Simulation summary

compound; space group; theory; volume [Å³/atom]
HfZr2Ag; P4/mmm; PBEsol; 20.6